First-principles data

optB88-vdW run on PtPdK4H4 (Cmmm, No. 65) finished: theoretical bandgap energy = 0.98 eV
DFT (r2SCAN) run on AgCa2NaBr6 (R3, No. 146) finished: formation energy per atom = -1.93 eV atom⁻¹